Formula & Case & Theory & Remark & Result \\
\hline
aqueous cleavage of the Zn-O bond of Zn(OH)(H2O)2-OZn(OH)(H2O)2 (a cluster model of an oxide of In, Ga, Zn or Sn, such as IGZO or ITO) by water & +3 explicit H2O, pure H2O, hydrolysis & r2SCAN-D4/SMD//B3LYP-D4 & this method missed its lab check; the change with temperature is unreliable; the metal has fewer neighbors than in many solids, so may react far more easily than its film; the metal may hold too few waters; ωB97M-V's barriers on metals are below measured ones; forms with a further bridge, which can be much lower, were left out & log10 k (Eyring, per bond, k in s⁻¹, 80 °C, pure water) 7.5; log10 k (Eyring, per bond, k in s⁻¹, 160 °C, pure water) 8.1 \\
HCl-induced Si–Si bond scission in the silicon model cluster SiH2(SiH3)–SiH3 in the aqueous phase & 3 more waters included explicitly, 1 mol dm⁻³ etchant with its components already associated, proceeds directly with no adduct & PBE0-D3(BJ)/SMD//B3LYP-D4 & this method missed its lab check; the change with temperature is unreliable & decadic logarithm of the Eyring–Polanyi rate per bond in s⁻¹ at 80 °C with the pre-formed etchant complex at 1 mol dm⁻³ -7.5 \\
aqueous silicon nitride etch step in which water breaks the Si-N bond of the model cluster Si(NHSiH3)2F-NHSiH3 with the help of F⁻ & 3 added explicit waters, c(etchant) = 1 mol/L, along the associative path & r2SCAN-D4/SMD//B3LYP-D4 & this method missed its lab check; the change with temperature is unreliable; ωB97M-V's Si-N barriers are far below those from measured etch rates & log10 of the reaction rate per bond in 1/s from the Eyring equation at 80 °C with 1 M etchant 3.0 \\
the aqueous cleavage of the B-F bond of [BF3-F]⁻ by OH⁻ & 3 further explicit waters, etchant at 1 mol/L, direct path with no adduct & ωB97M-V/C-PCM//B3LYP-D4 & this method missed its lab check; the change with temperature is unreliable; continuum solvation is poor at so high a charge & log10 of the reaction rate per bond in 1/s from the Eyring equation at 80 °C with 1 M etchant -17.8 \\
aqueous cleavage of the Sn-O bond of Sn(OH)3-OSn(OH)2CH3 (a cluster model of a tin-oxo resist) by acid hydrolysis with H3O⁺ & hydrolytic pathway, 1 M etchant, 3 added explicit waters & PBE0-D3(BJ)/SMD//B3LYP-D4 & this method missed its lab check; the change with temperature is unreliable; the metal has fewer neighbors than in many solids, so may react far more easily than its film; the metal may hold too few waters; ωB97M-V's barriers on metals are below measured ones; forms with a further bridge, which can be much lower, were left out & log10 of the reaction rate per bond in 1/s from the Eyring equation at 80 °C with 1 M etchant 5.4; log10 of the reaction rate per bond in 1/s from the Eyring equation at 160 °C with 1 M etchant 6.8 \\
aqueous cleavage of the B-O bond of [B(OH)2F-OSiH3]⁻ (a cluster model of borosilicate glass) by water (helped by H3PO4) & 3 additional explicit water molecules, 1 M etchant, dissociative pathway & ωB97M-V/C-PCM//B3LYP-D4 & this method missed its lab check; the change with temperature is unreliable & log10 of the reaction rate per bond in 1/s from the Eyring equation at 80 °C with 1 M etchant 8.6; log10 of the reaction rate per bond in 1/s from the Eyring equation at 160 °C with 1 M etchant 7.8 \\
Si–O bond cleavage in SiF3-OSiF3 (a cluster model of SiO2) by F⁻ in aqueous solution & 3 added explicit waters, c(etchant) = 1 mol/L, along the associative path & LC-ωPBE-D3(BJ)/SMD//B3LYP-D4 & this method missed its lab check; the change with temperature is unreliable & log10 of the reaction rate per bond in 1/s from the Eyring equation at 80 °C with 1 M etchant 6.3 \\
H2PO4⁻-assisted reaction Si(OH)2F-OSi(OH)3 + H2O (aq, Si-O cleavage, SiO2 cluster model) & 3 added explicit waters, c(etchant) = 1 mol/L, along the associative path & ωB97M-V/C-PCM//B3LYP-D4 & this method missed its lab check; the change with temperature is unreliable & log10 of the reaction rate per bond in 1/s from the Eyring equation at 80 °C with 1 M etchant 2.4; log10 of the reaction rate per bond in 1/s from the Eyring equation at 160 °C with 1 M etchant 4.0 \\
NH4⁺-assisted cleavage by F⁻ of the Si–Ge bond in a SiH2(GeH3)-GeH3 cluster representing SiGe in water & 3 more waters included explicitly, 1 mol dm⁻³ etchant with its components already associated, proceeds directly with no adduct & ωB97M-V/C-PCM//B3LYP-D4 & this method missed its lab check; the change with temperature is unreliable; rough, as its top isn't a saddle; a lower path may exist; ωB97M-V's barriers for Ge and SiGe are far above those from measured etch rates & decadic logarithm of the Eyring–Polanyi rate per bond in s⁻¹ at 80 °C with the pre-formed etchant complex at 1 mol dm⁻³ -3.0 \\
the aqueous cleavage of the Si-N bond of Si(NH2)2F-NHSiH3 (a cluster model of silicon nitride) by H2F3⁻ & 3 further explicit waters, etchant at 1 mol/L, associative path & r2SCAN-D4/SMD//B3LYP-D4 & this method missed its lab check; the change with temperature is unreliable; probably overstates the barrier, as another protonated group would leave first; ωB97M-V's Si-N barriers are far below those from measured etch rates & log10 of the reaction rate per bond in 1/s from the Eyring equation at 80 °C with 1 M etchant 6.7 \\
Mo–O bond cleavage in MoO2(OH)-OMoO2OH (a cluster model of MoO3) by Cl⁻ in aqueous solution & 3 additional explicit water molecules, 1 M etchant, pathway in which the metal first binds the incoming group & ωB97M-V/C-PCM//B3LYP-D4 & this method missed its lab check; the change with temperature is unreliable; the metal has fewer neighbors than in many solids, so may react far more easily than its film; the metal may hold too few waters; ωB97M-V's barriers on metals are below measured ones; forms with a further bridge, which can be much lower, were left out & log10 of the reaction rate per bond in 1/s from the Eyring equation at 80 °C with 1 M etchant 7.9 \\
reaction GeH2(GeH3)-GeH3 + OH⁻ (Ge-Ge cleavage, aqueous, Ge cluster model) & 3 additional explicit water molecules, 1 M etchant, direct pathway without adduct formation & r2SCAN-D4/SMD//B3LYP-D4 & this method missed its lab check; the change with temperature is unreliable; ωB97M-V's barriers for Ge and SiGe are far above those from measured etch rates & log10 of the reaction rate per bond in 1/s from the Eyring equation at 80 °C with 1 M etchant -2.6 \\
aqueous-phase scission of the silicon–oxygen bond in Si(OSiH3)2(OH)-OSiH3 (a molecular model for SiO2) by H2O2 (whose oxygen–oxygen bond stays intact) & 3 added explicit waters, c(etchant) = 1 mol/L, along the associative path & PBE0-D3(BJ)/SMD//B3LYP-D4 & this method missed its lab check; the change with temperature is unreliable & log10 of the reaction rate per bond in 1/s from the Eyring equation at 80 °C with 1 M etchant -2.4 \\
aqueous cleavage of the Si-Si bond of SiH2(OH)-SiH2PH2 (a cluster model of phosphorus-doped silicon) by HF2⁻ & 3 added explicit waters, c(etchant) = 1 mol/L, along the associative path & ωB97M-V/C-PCM//B3LYP-D4 & this method missed its lab check; the change with temperature is unreliable & log10 of the reaction rate per bond in 1/s from the Eyring equation at 80 °C with 1 M etchant 1.9 \\
aqueous reaction Si(OSiH3)2(NH2)-OSiH3 + H3O⁺ (acid hydrolysis of the Si-O bond, silicon oxynitride cluster model) & 3 added explicit waters, c(etchant) = 1 mol/L, along the associative path & ωB97M-V/C-PCM//B3LYP-D4 & this method missed its lab check; the change with temperature is unreliable & log10 of the reaction rate per bond in 1/s from the Eyring equation at 80 °C with 1 M etchant 7.8; log10 of the reaction rate per bond in 1/s from the Eyring equation at 160 °C with 1 M etchant 6.7 \\
aqueous-phase acidic hydrolysis of the silicon–nitrogen bond by H3O⁺ in silicon nitride modeled as the Si(NH2)2F-NHSiH3 cluster & 2 added explicit waters, c(etchant) = 1 mol/L, along the associative path & DLPNO-CCSD(T)/CBS//B3LYP-D4 plus ωB97M-V/SMD solvation & this method missed its lab check; the change with temperature is unreliable; probably overstates the barrier, as another protonated group would leave first; another path, with a much lower barrier, may be taken instead; ωB97M-V's Si-N barriers are far below those from measured etch rates & log10 of the reaction rate per bond in 1/s from the Eyring equation at 80 °C with 1 M etchant 4.4; log10 of the reaction rate per bond in 1/s from the Eyring equation at 160 °C with 1 M etchant 5.7 \\
the aqueous oxidation of the Ge-Si bond of Ge(SiH3)(OH)2-SiH3 (a cluster model of SiGe) by H2O2 & 3 further explicit waters, etchant at 1 mol/L, multistep oxidation & ωB97M-V/C-PCM//B3LYP-D4 & this method missed its lab check; the change with temperature is unreliable; ωB97M-V's barriers for Ge and SiGe are far above those from measured etch rates & log10 of the reaction rate per bond in 1/s from the Eyring equation at 80 °C with 1 M etchant -1.7 \\
aqueous cleavage of the In-O bond of [In(OH)3-OSi(OH)3]⁻ (a cluster model of a silicate of In) by acid hydrolysis with H3O⁺ & hydrolytic pathway, 1 M etchant, 3 added explicit waters & r2SCAN-D4/SMD//B3LYP-D4 & this method missed its lab check; the change with temperature is unreliable; the metal has fewer neighbors than in many solids, so may react far more easily than its film; the metal may hold too few waters; ωB97M-V's barriers on metals are below measured ones; forms with a further bridge, which can be much lower, were left out & log10 of the reaction rate per bond in 1/s from the Eyring equation at 80 °C with 1 M etchant 7.2; log10 of the reaction rate per bond in 1/s from the Eyring equation at 160 °C with 1 M etchant 8.1 \\
aqueous Si–O scission in a Si(OH)F2-OSiH3 cluster used to model SiO2 (H2O as the attacking species, F⁻ as the assisting anion) & 3 added explicit waters, c(etchant) = 1 mol/L, along the associative path & DLPNO-CCSD(T)/CBS//B3LYP-D4 plus ωB97M-V/SMD solvation & this method missed its lab check; the change with temperature is unreliable & log10 of the reaction rate per bond in 1/s from the Eyring equation at 80 °C with 1 M etchant 3.3 \\
cleavage of the Ti-N bond by aqueous F⁻ in the Ti(OH)3-NH2 cluster model of an oxidized Ti nitride surface & 3 additional explicit water molecules, 1 M etchant, pathway in which the metal first binds the incoming group & ωB97M-V/C-PCM//B3LYP-D4 & this method missed its lab check; the change with temperature is unreliable; the metal has fewer neighbors than in many solids, so may react far more easily than its film; the metal may hold too few waters; ωB97M-V's barriers on metals are below measured ones & log10 of the reaction rate per bond in 1/s from the Eyring equation at 80 °C with 1 M etchant 10.0 \\
Ti–O bond cleavage in Ti(OH)3-OTi(OH)3 (a cluster model of TiO2) by Cl⁻ in aqueous solution & 3 additional explicit water molecules, 1 M etchant, pathway in which the metal first binds the incoming group & r2SCAN-D4/SMD//B3LYP-D4 & this method missed its lab check; the change with temperature is unreliable; the metal has fewer neighbors than in many solids, so may react far more easily than its film; the metal may hold too few waters; ωB97M-V's barriers on metals are below measured ones; forms with a further bridge, which can be much lower, were left out & log10 of the reaction rate per bond in 1/s from the Eyring equation at 80 °C with 1 M etchant 3.5 \\
H3O⁺-mediated Si–C bond hydrolysis in Si(OH)F2–CH3 (low-k SiCOH cluster model) in aqueous solution & 3 added explicit waters, c(etchant) = 1 mol/L, along the associative path & ωB97M-V/C-PCM//B3LYP-D4 & this method missed its lab check; the change with temperature is unreliable; probably too high, as the hydronium must stay beside the bond & log10 of the reaction rate per bond in 1/s from the Eyring equation at 80 °C with 1 M etchant -17.9; log10 of the reaction rate per bond in 1/s from the Eyring equation at 160 °C with 1 M etchant -14.0 \\
the aqueous cleavage of the Si-O bond of Si(OH)3-OB(OH)2 (a cluster model of borosilicate glass) by HF with H3O⁺ & 3 further explicit waters, etchant at 1 mol/L, its parts already together, associative path & ωB97M-V/C-PCM//B3LYP-D4 & this method missed its lab check; the change with temperature is unreliable & decadic logarithm of the Eyring–Polanyi rate per bond in s⁻¹ at 80 °C with the pre-formed etchant complex at 1 mol dm⁻³ 3.2 \\
Si-O bond-breaking step in the wet etch of Si(CH3)3-OSiH3 (low-k organosilicate glass cluster model) by aqueous F⁻ with NH4⁺ & with 3 extra water molecules treated explicitly, 1 mol L⁻¹ preassembled etchant, via an associative pathway & PBE0-D3(BJ)/SMD//B3LYP-D4 & this method missed its lab check; the change with temperature is unreliable & decadic logarithm of the Eyring–Polanyi rate per bond in s⁻¹ at 80 °C with the pre-formed etchant complex at 1 mol dm⁻³ -1.6 \\
aqueous cleavage of the As-O bond of As(OH)2-OAs(OH)2 (a cluster model of the native oxide of a III-V compound of As) by HF with H3O⁺ & 3 more waters included explicitly, 1 mol dm⁻³ etchant with its components already associated, proceeds directly with no adduct & LC-ωPBE-D3(BJ)/SMD//B3LYP-D4 & this method missed its lab check; the change with temperature is unreliable & decadic logarithm of the Eyring–Polanyi rate per bond in s⁻¹ at 80 °C with the pre-formed etchant complex at 1 mol dm⁻³ 2.8 \\
Ti–N bond breaking by OH⁻(aq) in the Ti(OH)3-NHTi(OH)3 cluster model of an oxidized Ti nitride surface & hydrolytic pathway, 1 M etchant, 3 added explicit waters & LC-ωPBE-D3(BJ)/SMD//B3LYP-D4 & this method missed its lab check; the change with temperature is unreliable; the metal has fewer neighbors than in many solids, so may react far more easily than its film; the metal may hold too few waters; ωB97M-V's barriers on metals are below measured ones; forms with a further bridge, which can be much lower, were left out & log10 of the reaction rate per bond in 1/s from the Eyring equation at 80 °C with 1 M etchant 10.3 \\
OH⁻ attack on GeH(SiH3)2–H (molecular model of SiGe) in water with rupture of the Ge–H bond & 3 additional explicit water molecules, 1 M etchant, direct pathway without adduct formation & DLPNO-CCSD(T)/CBS//B3LYP-D4 plus ωB97M-V/SMD solvation & this method missed its lab check; the change with temperature is unreliable; ωB97M-V's barriers for Ge and SiGe are far above those from measured etch rates & log10 of the reaction rate per bond in 1/s from the Eyring equation at 80 °C with 1 M etchant -9.1 \\
Si-C bond-breaking step in wet etching of low-k OSG (modeled by the Si(OSiH3)2(OH)-CH3 cluster) by aqueous F⁻ & 3 added explicit waters, c(etchant) = 1 mol/L, along the associative path & r2SCAN-D4/SMD//B3LYP-D4 & this method missed its lab check; the change with temperature is unreliable & log10 of the reaction rate per bond in 1/s from the Eyring equation at 80 °C with 1 M etchant -12.3 \\
aqueous cleavage of the As-O bond of As(OH)2-OAs(OH)2 (a cluster model of the native oxide of a III-V compound of As) by acid hydrolysis with H3O⁺ & 3 added explicit waters, c(etchant) = 1 mol/L, along the associative path & ωB97M-V/C-PCM//B3LYP-D4 & this method missed its lab check; the change with temperature is unreliable; probably too high, as the hydronium must stay beside the bond & log10 of the reaction rate per bond in 1/s from the Eyring equation at 80 °C with 1 M etchant -0.9; log10 of the reaction rate per bond in 1/s from the Eyring equation at 160 °C with 1 M etchant 0.0 \\
the aqueous cleavage of the Si-Si bond of SiH(SiH3)2-SiH3 (a cluster model of silicon) by acid hydrolysis with H3O⁺ & 3 further explicit waters, etchant at 1 mol/L, direct path with no adduct & r2SCAN-D4/SMD//B3LYP-D4 & this method missed its lab check; the change with temperature is unreliable; probably too high, as the hydronium must stay beside the bond & log10 of the reaction rate per bond in 1/s from the Eyring equation at 80 °C with 1 M etchant -15.9; log10 of the reaction rate per bond in 1/s from the Eyring equation at 160 °C with 1 M etchant -12.4 \\
the aqueous cleavage of the Ga-As bond of Ga(OH)2(H2O)-AsH2 (a cluster model of GaAs) by water & 4 further explicit waters, in pure water, hydrolysis & PBE0-D3(BJ)/SMD//B3LYP-D4 & this method missed its lab check; the change with temperature is unreliable; the metal has fewer neighbors than in many solids, so may react far more easily than its film; the metal may hold too few waters; ωB97M-V's barriers on metals are below measured ones & log10 k (Eyring, per bond, k in s⁻¹, 80 °C, pure water) 2.1; log10 k (Eyring, per bond, k in s⁻¹, 160 °C, pure water) 2.6 \\
cleavage of the Zr–O bond by HCl in water for the Zr(OH)3-OZr(OH)3 cluster model of ZrO2 & route starting with metal binding of the new group, in 1 M pre-associated etchant with 3 extra explicit solvent waters & ωB97M-V/C-PCM//B3LYP-D4 & this method missed its lab check; the change with temperature is unreliable; the metal has fewer neighbors than in many solids, so may react far more easily than its film; the metal may hold too few waters; ωB97M-V's barriers on metals are below measured ones; forms with a further bridge, which can be much lower, were left out & decadic logarithm of the Eyring–Polanyi rate per bond in s⁻¹ at 80 °C with the pre-formed etchant complex at 1 mol dm⁻³ 3.8 \\